Q: What does r²SCAN give for Ba2TiSnO6 (Pmm2) (+0.8% uniaxial strain along [001])?
A: The strain energy per atom is 0.353 meV per atom and the uniaxial normal stress (compression negative) is 1.311 GPa.

Task: estimate the LDA result for Rh2NiCu (Cm).
Answer: cell volume per atom 12.0 Å³ per atom

Task: estimate the PET-OMat-S (machine-learned potential) result for PdPtSi2 (P21/m).
Answer: cell volume per atom 15.2 Å³ per atom

Q: What does GGA-PBEsol give for ordered In0.5Ga0.5N (P3m1) (+1.5% uniaxial strain along [1-100]) (remark: doubtful: the gap is so narrow that the bands may be inverted)?
A: The hole effective mass m_h* harmonically averaged over directions is 0.125 m0.

Q: What does PBE0 give for SnO2 (P3221)?
A: The calculated lowest direct band-gap energy E_dir is 4.136 eV.
In the lab, SnO2 (P42/mnm) shows a band gap of 3.6 eV (n-type).

Task: estimate the PBE+D3(BJ) result for InTe (P63/mmc) (-1.2% biaxial strain in the (0001) plane).
Answer: softest optical mode frequency at q = 0 (negative if unstable) 17.57 cm⁻¹

Q: What does GGA-PBE give for PdZnAl6 (Pmmm) (-1% uniaxial strain along [100])?
A: The cell volume per atom is 15.8 Å³ per atom.

Task: estimate the GGA-PBEsol result for YSc2AlN4 (Cm) (-0.75% biaxial strain in the (100) plane).
Answer: strain energy per atom 1.853 meV per atom and average in-plane normal stress (+ tensile, − compressive) -3.277 GPa

Task: estimate the GGA-PBE result for cubic perovskite PbMoO3.
Answer: Voigt-Reuss-Hill Poisson ratio ν_VRH 0.379, longitudinal sound velocity v_l (polycrystalline) 5.285 km/s, S-wave velocity of the polycrystalline material 2.331 km/s and elastic-constant Debye temperature T_D 333.5 K

Task: estimate the GGA-PBEsol result for Na6S5O (P31m) (+3.6% biaxial strain in the (0001) plane, other dimensions held) (remark: doubtful).
Answer: hole effective mass m_h* harmonically averaged over directions 2.229 m0

Q: What does GGA-PBE give for TaVN2 (P3m1)?
A: The cell volume per atom is 11.9 Å³ per atom.

Q: What does GFN1-xTB (tight binding) give for ordered Sn0.25Si0.25Ge0.5 (P3m1) (-1.5% biaxial strain in the (0001) plane)?
A: The strain energy per atom is 3.600 meV per atom and the average in-plane normal stress (+ tensile, − compressive) is -1.627 GPa.

Task: estimate the GGA-PBE result for InGa2Al2Sb5 (R3m).
Answer: E_f -0.14 eV atom⁻¹

Q: What does SevenNet-l3i5 (machine-learned potential) give for Mg4SnGeSi2O12 (P1) (-1% biaxial strain in the (100) plane)?
A: The strain energy per atom is 1.022 meV per atom and the average in-plane normal stress (+ tensile, − compressive) is -1.298 GPa.

Q: What does rev-vdW-DF2 give for ordered Hf0.5Ti0.5O2 (C2/m) (+1.6% biaxial strain in the (001) plane)?
A: The m_e* is 0.87 m0.

Q: What does GGA-PBE give for ZrTiSiGe (Pmm2) (remark: doubtful: it includes the strain energy of another functional's geometry)?
A: The E_f is -0.51 eV atom⁻¹.

Q: What does GGA-PBE give for a sheet of GeS (+0.75% uniaxial strain along a shortest lattice vector) (remark: without LO-TO splitting)?
A: The highest phonon wavenumber at q = 0 (without LO–TO splitting) is 332 cm⁻¹.

Task: estimate the GGA-PBE result for Zn3InAlO6 (R3m) (+2% biaxial strain in the (0001) plane).
Answer: unit-cell edge length a 3.361 Å, cell parameter along the c axis 41.20 Å, ρ 5.364 g/cm³, average nearest-neighbor distance ⟨d_NN⟩ 1.977 Å, d_min(O–first shell) 1.875 Å and maximum first-shell O–neighbour separation r_max 2.226 Å

Q: What does LDA give for YSc2InN4 (I-4m2) (remark: without LO-TO splitting)?
A: The highest phonon wavenumber at q = 0 (without LO–TO splitting) is 520 cm⁻¹.

Task: estimate the GGA-PBEsol result for ordered NiSi0.75Ge0.25 (Pm) (-2.25% biaxial strain in the (010) plane).
Answer: electronic DOS in a window of about ±0.2 eV centered on the Fermi energy 0.263 states/eV per atom

Q: What does HSE06@PBE give for LiC (I41/acd)?
A: The calculated E_g is 4.49 eV.

Q: What does GGA-PBEsol give for Ca2LaTaN4 (I-4m2)?
A: The E_f is -1.25 eV atom⁻¹.

Q: What does PET-OMat-S (machine-learned potential) give for ordered Cd0.5Zn0.5Te (P3m1) (-2.4% biaxial strain in the (0001) plane, other dimensions held) (remark: without LO-TO splitting)?
A: The highest phonon wavenumber at q = 0 (without LO–TO splitting) is 174 cm⁻¹.

Task: estimate the GGA-PBEsol result for Hf2CSi (Imm2).
Answer: electronic DOS in a window of about ±0.2 eV centered on the Fermi energy 0.717 states/eV per atom and average electron speed at the Fermi level 3.345 10⁵ m/s